Calculated properties

rev-vdW-DF2//r²SCAN+rVV10 gives the ligand transfer F* + SiCl3(CH3) → Cl* + SiFCl2(CH3), which hands Cl to a top Hf atom (originally bonded to 6 F) on HfF4(100) (1.52 nm² cell) (remark: r2SCAN+rVV10 missed its lab check on barriers; a more strongly bound state lies off this path) an E_a,overall (largest rise from any state to a later one, incl. desorption) of 0.80 eV.

RPBE//r²SCAN+rVV10 predicts that the etch step *Ir + *OH + HBr(g) → *Ir-Br + H2O(g) (HBr turning OH into H2O; once the site has reacted with 1 HBr) on bare IrO2(110) surface (1.20 nm² cell) (remark: not checked against measurements; a better way to the gas may need less; no saddle was found) has an E_a,overall (largest rise from any state to a later one, incl. desorption) of 1.49 eV.

r²SCAN+rVV10 gives the etch step *OH + *OH → *O + H2O(g) (H2O forming from OH and a neighbouring OH; once the site has reacted with 2 HBr) on clean α-Al2O3(1-102) surface (1.22 nm² cell) (remark: not checked against measurements; a higher saddle may lie on the way; includes a rearrangement after desorption; the initial surface may have a lower form) an effective activation energy E_a,eff (largest rise from any state to any subsequent state, desorption included) of 3.02 eV.

BEEF-vdW on rescaled rev-vdW-DF2 geometries predicts that inward diffusion of P at the Al-terminated RuAl(100) surface (1.4 P atoms/nm², from its most stable site on the surface to that 2.15 to 4.3 Å deep) (remark: not checked against measurements; the saddle leads to a state with a displaced host atom) has an overall activation barrier E_a (not ZPE-corrected) of 4.14 eV.

BEEF-vdW on rescaled rev-vdW-DF2 geometries gives carbon diffusion from below toward the Mo(100) surface (1.3 C atoms/nm², from its most stable site 2.15 to 4.3 Å deep to that up to 2.15 Å deep) (remark: the same calculation in rev-vdW-DF2 missed its lab check) an overall activation barrier E_a (not ZPE-corrected) of 1.42 eV.

rev-vdW-DF2//r²SCAN+rVV10 predicts that the ligand transfer F* + TiCl4 → Cl* + TiFCl3, which hands Cl to a top Ga atom (originally bonded to 3 N and 3 F) on GaN(0001):F (3 F per 4 top Ga) (1.40 nm² cell) (remark: r2SCAN+rVV10 missed its lab check on barriers; a higher saddle may lie on the way; a lower path may exist; a more strongly bound state lies off this path; other bonds change too; the polar slab has an unscreened field; the saddle may be that of another motion) has an E_a,overall (largest rise from any state to a later one, incl. desorption) of 1.45 eV.

r²SCAN+rVV10 on rescaled rev-vdW-DF2 geometries predicts that inward migration of atomic hydrogen at the (0001) surface of titanium (1.9 H atoms/nm², from its most stable site on the surface to that up to 2.15 Å deep) (remark: the same calculation in rev-vdW-DF2 missed its lab check; magnetic, but relaxed without spin) has an overall activation barrier E_a (not ZPE-corrected) of 1.03 eV.

RPBE//r²SCAN+rVV10 predicts that the reaction N-H* + Zr(OMe)4 → N-Zr(OMe)3* + MeOH (first ligand exchange) on β-Si3N4(0001) slab with 6.0 NH2 and 6.0 NH surface sites per nm² (1.50 nm² cell) (remark: r2SCAN+rVV10 missed its lab check on barriers; the path ends above the lowest product, and the step's own rise may be far lower) has an overall ΔE‡ including the desorption step (greatest rise from any state to any that follows it) of 1.22 eV.

r²SCAN+rVV10 gives the ligand transfer F* + AlCl(CH3)2 → CH3* + AlFCl(CH3), which hands CH3 to a top Sc atom (originally bonded to 5 F; already with 2 CH3 in place of as many F) on ScF3(100) at its fivefold site (1.62 nm² cell) (remark: this method missed its lab check on barriers; a lower path may exist; other bonds change too; the product has a lower form) an E_a,overall (largest rise from any state to a later one, incl. desorption) of 3.86 eV.

r²SCAN+rVV10 on rescaled rev-vdW-DF2 geometries predicts that outward diffusion of carbon at the Si/Ti-terminated C54-TiSi2(131) surface (axes a < b < c, 1.4 C atoms/nm², from its most stable site up to 2.15 Å deep to that on the surface) (remark: not checked against measurements; a host atom moved far off its site; a lower minimum on the inner side makes the barrier from there higher; the highest saddle may be that of a move along the surface; the saddle leads to a state with a displaced host atom) has an overall activation barrier E_a (not ZPE-corrected) of 0.32 eV.

HSE06-D3(BJ)//r²SCAN+rVV10 with a CCSD(T) cluster correction predicts that the reaction SnH3* + H* → SnH2* + H2(g) (elimination from an adsorbed fragment; the group's H leaves with the other site's H) at two bonded surface atoms (Si-SnH3 and Si-H) on otherwise H-terminated Si(110) (1.25 nm² cell) (remark: not checked against measurements; the path ends above the lowest product, and the step's own rise may be far lower; the path's product lies well above the lowest) has an overall ΔE‡ including the desorption step (greatest rise from any state to any that follows it) of 2.21 eV.

rev-vdW-DF2//r²SCAN+rVV10 predicts that the etch step (*P)2(*PH)GaCl → the surface without it + GaCl(g) (GaCl leaving; once the site has reacted with 1 HCl) on bare GaP(110) surface (1.25 nm² cell) (remark: not checked against measurements; a spin crossing wasn't calculated; it's only for a move to another site; the saddle may be that of another motion) has an E_a,overall (largest rise from any state to a later one, incl. desorption) of 2.69 eV.